| compound | space group | case | method | remark | result | measured |
|---|---|---|---|---|---|---|
| tetragonal gallium antimonide | I-4m2, #119 | Sn replacing Ga, 25% Sn doping | revTPSS | - | DOS near EF (about ±0.4 eV) 0.414 states/eV per atom | - |
| (110)-oriented CsCl-type CoFe surface | - | 12.1 Å thick film | DFT-PBEsol | - | DOS near EF (about ±0.2 eV) 0.693 states/eV per atom; spin polarization around the Fermi energy -52.33 %; max. atomic spin moment ms 2.875 μ_B | - |
| monoclinic H4FeMnO4 | P2/m, #10 | 2D sheet, 1 monolayer | hybrid DFT (HSE06) | not the ground state | electron affinity (EA) 1.13 eV | - |
| (001)-oriented B20 nickel monosilicide surface | - | 9.0 Å thick film | DFT-PBE | - | mean nearest-neighbour distance 2.333 Å; slab thickness d between the centres of the outermost atoms 7.724 Å; closest atom–atom distance 2.281 Å | - |
| (11-20)-oriented trigonal MgZnO2 surface | P3m1, #156 | 6.6 Å thick film | PBE0@PBE | - | calculated band-gap energy 4.68 eV | Mg0.5Zn0.5O (alloy): band gap 4.5 eV (film, metastable solid solution) |
| Ga3Al2As3P2 | Cm | - | DFT (LDA) | - | calculated band-gap energy 1.29 eV | - |
| chalcopyrite CaGeN2 | - | - | PBEsol+D3(BJ) | doubtful: it includes the strain energy of another functional's geometry | formation energy from the elements -0.86 eV atom⁻¹ | - |
| monoclinic MoSeTe | C2/m, #12 | 2D sheet, 1 monolayer | PET-MAD-S 1.6+D3(BJ) (machine-learned potential) | - | cleaving energy 0.43 J m-2 | - |
| (001)-oriented rock-salt scandium phosphide surface | - | 13.3 Å thick film | DFT-PBE | - | specific surface energy 0.75 J m-2 | - |
| (010)-oriented orthorhombic TiNbGe4 surface | Amm2, #38 | 5.6 Å thick film | DFT-PBE | - | DOS near EF (about ±0.2 eV) 0.804 states/eV per atom | - |
| triclinic In3GaAl2N6 | P1, #1 | neutral N self-interstitial, simulation box of 24 atoms | DFT-PBEsol | doubtful: it relaxed to a cell whose proportions differ from the given one's by over 8% | total magnetization of the cell 1 μ_B; max. atomic spin moment ms 0.351 μ_B | - |
| (110)-oriented cubic vanadium surface | Im-3m, #229 | 4.2 Å thick film | DFT (r2SCAN) | doubtful: it includes the strain energy of another functional's geometry | specific surface energy 2.69 J m-2 | V (bcc, Im-3m): mean surface energy 2.5 J/m² |
| (001)-oriented monoclinic Cd2P3I surface | C2/c, #15 | 11.1 Å thick film | DFT-PBEsol | doubtful: a missing or small moment may come from starting with too little spin, or none | E_vac − E_VBM 4.99 eV | - |
| strontium disilicide | - | slab model of the (11-20) surface, ca. 10 Å thick, outermost strontium exchanged for calcium | DFT-PBEsol | - | WF 4.00 eV | - |
| (100)-oriented monoclinic ZrTiGe2Si2 surface | C2, #5 | 6.5 Å thick film | DFT-PBEsol | - | WF 4.15 eV | - |
| monoclinic WMo2S6 | Cm, #8 | neutral vacant Mo site (site 1 of 2), simulation box of 27 atoms | PBE+D3(BJ) | - | average nearest-neighbor outward relaxation at the defect site -0.012 Å; max. displacement of host atoms 0.093 Å | - |
| (010)-oriented orthorhombic ScTaPt2 surface | Amm2, #38 | 4.4 Å thick film | DFT-PBEsol | - | WF 4.17 eV | - |
| monoclinic HgZn3S4 | Cm, #8 | - | DFT-PBEsol | - | closest atom–atom distance 2.302 Å | - |
| HfTiSi4 | Amm2 | - | DFT-PBEsol | doubtful: it includes the strain energy of another functional's geometry | formation energy from the elements -0.65 eV atom⁻¹ | - |
| NbSn2S4Se2 | P3m1 | - | optB88-vdW | - | DOS near EF (about ±0.4 eV) 0.262 states/eV per atom | - |
| (010)-oriented orthorhombic WMoO4 surface | Cmmm, #65 | 3.5 Å thick film | DFT-PBE | - | specific surface energy 1.20 J m-2 | - |
| (010)-oriented orthorhombic PtNiSi2 surface | Pmc2_1, #26 | 11.7 Å thick film | DFT-PBE | - | mean nearest-neighbour distance 2.335 Å; slab thickness d between the centres of the outermost atoms 10.41 Å; closest atom–atom distance 2.285 Å | - |
| CrP | P63/mmc | (11-20) surface, 9.1 Å film | DFT-PBE | doubtful | DOS near EF (about ±0.2 eV) 0.853 states/eV per atom | - |
| trigonal In2GaTe2Se | P3m1, #156 | - | SevenNet-l3i5 (machine-learned potential) | without LO-TO splitting | maximum zone-center phonon frequency (no LO-TO splitting) 123 cm^-1 | - |
| tetragonal In2NAs | P-4m2, #115 | - | DFT-PBEsol | - | unit-cell edge length a 3.902 Å; c lattice constant 5.556 Å; density 6.254 g/cc; mean nearest-neighbour distance 2.324 Å; average nearest-neighbor distance around In (CN = 2) 2.242 Å | - |
| tetragonal LiSbO2 | P4mm, #99 | 2D sheet, 2 monolayers | DFT (LDA) | doubtful | electron affinity (EA) 3.70 eV | - |
| scotlandite (lead(II) sulfite) | - | - | PBE0@PBE | - | calculated largest energy gap near the Fermi level 5.153 eV; calculated HOMO-LUMO gap 5.153 eV | - |
| (010)-oriented orthorhombic bismuth fluoride surface | Pnma, #62 | 10.8 Å thick film | DFT-PBEsol | - | specific surface energy 0.34 J m-2 | - |
| orthorhombic TaNbO5 | Pmc2_1, #26 | Cl replacing O (next to 1 Nb and 2 Ta), 1 out of 20 | DFT-PBEsol | - | unit-cell edge length a 3.806 Å; unit-cell edge length b 7.344 Å; c lattice constant 6.413 Å; mean dopant–neighbour distance over the 3 closest atoms 2.586 Å; relative change in volume per atom 4.263 % | - |
| rhombohedral In2GaAl2Sb5 | R3m, #160 | - | PET-OMat-S (machine-learned potential) | - | volume 32.6 Å^3/atom | - |
| Pb3Ti2SnO9 | Pm | - | DFT-PBE | - | unit-cell edge length a 6.247 Å; unit-cell edge length b 3.863 Å; c lattice constant 9.144 Å | - |
| monoclinic AuTlI4 | P2_1/c, #14 | - | GLLB-SC | - | calculated smallest valence-to-conduction band gap at the same k-point 0.418 eV | - |